Simulation summary

Mo6PtIr (Pm-3) by PBEsol → ρ_calc 13.19 g/cm3, mean nearest-neighbour distance 2.540 Å, a-axis lattice constant 4.949 Å, mean distance between the iridium site and the 12 closest atoms 2.764 Å
GeSnO3 (R-3) by r2SCAN → ρ_calc 4.990 g/cm3, mean nearest-neighbour distance 1.999 Å, a-axis lattice constant 5.238 Å, lattice parameter c 20.11 Å, mean distance between the germanium site and the 6 closest atoms 2.799 Å
AlB4P4Sb (I-4) by r2SCAN → ρ_calc 3.643 g/cm3, mean nearest-neighbour distance 2.054 Å, a-axis lattice constant 7.669 Å, lattice parameter c 4.896 Å, mean distance between the aluminum site and the 4 closest atoms 2.321 Å
TiN (P63/mmc), started as wurtzite by r2SCAN → ρ_calc 4.618 g/cm3, mean nearest-neighbour distance 2.016 Å, a-axis lattice constant 3.492 Å, lattice parameter c 4.214 Å, smallest separation between any titanium atom and another atom 2.016 Å [lab value: TiN (Fm-3m): density = 5.39 g/cm³]